PtNb2Ta2 (Cm, monoclinic) by r²SCAN -> softest optical mode frequency at q = 0 (negative if unstable) 100.3 1/cm
ordered InSe0.75S0.25 (R3m, rhombohedral), +1% isotropic strain within the (0001) plane by rVV10 -> energy difference ΔE with respect to the unstrained lattice 1.296 meV/atom, average in-plane normal stress (+ tensile, − compressive) 0.689 GPa
ordered HgS0.4Se0.6 (Imm2, orthorhombic) by GGA-PBEsol -> atomic volume 27.4 Å³ per atom
HgTe (mercuric telluride) (P42/mnm, tetragonal), +1% isotropic strain within the (001) plane by SevenNet-0 (machine-learned potential) -> energy difference ΔE with respect to the unstrained lattice 0.758 meV/atom, average in-plane normal stress (+ tensile, − compressive) 0.313 GPa